According to r2SCAN, Hf6ZnAl2 (P-62m) has a calculated band-gap energy (incl. SOC) of 0.00 eV.
At the r2SCAN+rVV10 level, C<sub>3</sub>H<sub>9</sub>Cl<sub>4</sub>SSb (C2/c) shows a b-axis hole effective mass of 1.1 mₑ, a m<sub>h</sub>* (∥ a) of 1.2 mₑ and a hole effective mass along the c axis of 38 mₑ.
At the r2SCAN level, NiRhCu<sub>3</sub> (Cc) shows a mean atoms-in-molecules (AIM) basin volume for Ni of 11.1 Å3, a mean atoms-in-molecules (AIM) basin volume for Rh of 14.8 Å3 and a mean atoms-in-molecules (AIM) basin volume for Cu of 11.1 Å3.
According to r2SCAN+rVV10 shifted to the HSE06 gap, Pb(NH<sub>3</sub>)<sub>2</sub>Br<sub>2</sub> (C2/m) has a lowest photon energy with direct absorption coefficient α<sub>dir</sub> ≥ 1 μm⁻¹ of 4.24 eV, a calculated offset of the absorption onset above the band gap of 0.23 eV, a lowest photon energy with direct absorption coefficient α<sub>dir</sub> ≥ 10 μm⁻¹ of 4.83 eV, a direct contribution to the absorption coefficient at 589 nm of 0.00 per μm and a η<sub>max</sub> of an ideal 0.5 μm thick solar cell (direct transitions only) of 0.0 %.
At the r2SCAN+rVV10 level, In<sub>4</sub>Se<sub>3</sub>S<sub>2</sub> (C2/m) shows a spectral extent of optical hyperbolicity of 0.00 eV and an avg. Im ε<sub>inter</sub> for λ from 800 to 2500 nm of 10.
At the r2SCAN+U level, Co3SnO8 (P63mc) shows a hydrostatic pressure coefficient of the energy gap of -9.8 meV/GPa, a calculated V(dE_g/dV) of 1.47 eV, a calculated derivative of the smallest direct gap with respect to ln V of 1.52 eV, a logarithmic derivative of the magnetic moment with respect to volume of 0.81 and a bulk modulus B of 150 GPa.
According to r2SCAN+SOC, Cu<sub>4</sub>GeP<sub>10</sub> (R3m) has a spin-splitting energy ΔE (VB) of 0.00 meV, an energy separation of the spin-split conduction bands of 0.00 meV and a spin-splitting coefficient α for conduction electrons of 0.06 eV Å.
At the r2SCAN+rVV10 level, Na<sub>4</sub>PbGe<sub>2</sub>Te<sub>6</sub> (C2) shows a calculated E<sub>gap</sub> of 1.19 eV.
According to r2SCAN+rVV10, Pd<sub>3</sub>CrTe<sub>8</sub> (C2/m) has a calculated E<sub>gap</sub> of 0.00 eV.
According to r2SCAN+SOC, Rb<sub>2</sub>MgSnS<sub>4</sub> (I-4) has a spin-splitting energy ΔE (VB) of 0.00 meV and an energy separation of the spin-split conduction bands of 0.00 meV.
According to r2SCAN, TiNb<sub>2</sub>Ir (Ama2) has a bulk modulus B of 218 GPa.
At the r2SCAN level, Nb<sub>5</sub>Mn<sub>3</sub> (P4/mmm) shows a L* of 84, a CIELAB red-green coordinate a* of 0.00, a CIE 1976 b* coordinate of 0.00 and a metric chroma C*<sub>ab</sub> of 0.00.
At the r2SCAN+U level, Mg<sub>3</sub>Ti<sub>9</sub>O<sub>20</sub> (P1) shows a bulk modulus B of 175 GPa.
At the r2SCAN level, In<sub>5</sub>Ga<sub>4</sub>Sn<sub>2</sub> (C2/m) shows a Ga 4p orbital occupancy per atom of 1.9, a DOS-weighted average of E − E<sub>F</sub> over occupied Ga 4p states of -3.89 eV, a Sn 5s orbital occupancy per atom of 1.5, a DOS-weighted average of E − E<sub>F</sub> over occupied Sn 5s states of -6.83 eV, a Sn 5p orbital occupancy per atom of 2.3 and a DOS-weighted average of E − E<sub>F</sub> over occupied Sn 5p states of -3.07 eV.
According to r2SCAN, Ta<sub>3</sub>C<sub>2</sub>As (P6<sub>3</sub>/mmc) has a DOS-weighted average of E − E<sub>F</sub> over occupied As 4p states of -4.55 eV.
According to r2SCAN, Sr2Pt4GeAs3 (P-4m2) has a strontium electric field gradient (V<sub>zz</sub>) of -0.74 ×10²¹ V/m², a quadrupole asymmetry parameter for strontium of 0.81, an unsigned quadrupole coupling constant (QCC) of Sr of 5.43 MHz, a highest-frequency Sr NQR line of 0.855 MHz, a germanium electric field gradient (V<sub>zz</sub>) of -8.80 ×10²¹ V/m² and a quadrupole asymmetry parameter for germanium of 0.00.
According to r2SCAN, CoGeSe (P2<sub>1</sub>) has a stiffness coefficient c<sub>46</sub> of -21.6 GPa.
According to r2SCAN, Cr5N6 (P63/mcm) has a Cr 3d orbital occupancy per atom of 4.4, a DOS-weighted average of E − E<sub>F</sub> over occupied Cr 3d states of -3.29 eV, a N 2p orbital occupancy per atom of 4.0 and a DOS-weighted average of E − E<sub>F</sub> over occupied N 2p states of -4.79 eV.
At the r2SCAN level, MgNiPt2 (Cmmm) shows an interband part of Im ε(ω) at a photon energy of 3 eV of 12 and an interband part of Im ε(ω) at a photon energy of 5 eV of 6.0.
According to r2SCAN, HfPdSi (Pnma) has an interband part of Im ε(ω) at a photon energy of 3 eV of 15 and an interband part of Im ε(ω) at a photon energy of 5 eV of 8.7.
At the r2SCAN level, Ti6IrZn (Amm2) shows a V/N of 16.1 Å³ per atom.
At the r2SCAN+rVV10 level, C<sub>14</sub>H<sub>8</sub>O<sub>3</sub> (C2/c) shows an energy above the hull (EAH) of 193 meV atom⁻¹, an E<sub>coh</sub> of 5.62 eV per atom and a mass per unit volume of 1.62 g/cc.
At the r2SCAN level, MgZr<sub>4</sub>Ru<sub>5</sub> (P4/mmm) shows a Zr 4d orbital occupancy per atom of 2.9, a DOS-weighted average of E − E<sub>F</sub> over occupied Zr 4d states of -2.59 eV, a Ru 4d orbital occupancy per atom of 7.5 and a DOS-weighted average of E − E<sub>F</sub> over occupied Ru 4d states of -2.20 eV.
At the r2SCAN level, Li4RhZrO6 (C2) shows a mean atoms-in-molecules (AIM) basin volume for Li of 3.0 Å3, a mean atoms-in-molecules (AIM) basin volume for Rh of 10.8 Å3, a mean atoms-in-molecules (AIM) basin volume for Zr of 9.8 Å3 and a mean atoms-in-molecules (AIM) basin volume for O of 13.6 Å3.